Compound; Space group; Method; Remark; Excess enthalpy over a mechanical mixture of P4/mmm SnPbSe2 and P4/mmm SnPbS2 [meV atom⁻¹]
Sn2Pb2Se3S; I4/mmm; PBEsol; doubtful: the cell and its end members may not have kept one structure; 4.308